{"compound": "α-titanium silicocarbide", "system": "geometry optimized at the r²SCAN level", "method": "DFT (PBEsol)", "product ρλ of resistivity and mean free path (constant mean free path, along a) [×10⁻¹⁶ Ω m²]": 15.7, "product ρλ of resistivity and mean free path (constant mean free path, along c) [×10⁻¹⁶ Ω m²]": 15.0, "product ρλ of resistivity and mean free path (constant mean free path, from the conductivity's mean over directions) [×10⁻¹⁶ Ω m²]": 15.5}
{"compound": "beta-WB", "space_group": "Cmcm", "method": "RPBE", "remark": "not checked against measurements", "product ρλ of resistivity and mean free path (constant mean free path, along a) [×10⁻¹⁶ Ω m²]": 8.67, "product ρλ of resistivity and mean free path (constant mean free path, along b) [×10⁻¹⁶ Ω m²]": 7.60, "product ρλ of resistivity and mean free path (constant mean free path, along c) [×10⁻¹⁶ Ω m²]": 5.80, "product ρλ of resistivity and mean free path (constant mean free path, averaged over directions) [×10⁻¹⁶ Ω m²]": 7.15}
{"compound": "Pt2CuIn", "space_group": "P4/mmm", "system": "geometry optimized at the r²SCAN level", "method": "DFT (PBEsol)", "product ρλ of resistivity and mean free path (constant mean free path, along a) [×10⁻¹⁶ Ω m²]": 19.1, "product ρλ of resistivity and mean free path (constant mean free path, along c) [×10⁻¹⁶ Ω m²]": 11.8, "product ρλ of resistivity and mean free path (constant mean free path, from the conductivity's mean over directions) [×10⁻¹⁶ Ω m²]": 15.8}
{"compound": "La7Ir3", "space_group": "P6_3mc", "system": "geometry optimized at the r²SCAN level", "method": "r²SCAN + spin-orbit coupling", "product ρλ of resistivity and mean free path (constant mean free path, along a) [×10⁻¹⁶ Ω m²]": 45.0, "product ρλ of resistivity and mean free path (constant mean free path, along c) [×10⁻¹⁶ Ω m²]": 22.2, "product ρλ of resistivity and mean free path (constant mean free path, from the conductivity's mean over directions) [×10⁻¹⁶ Ω m²]": 33.6}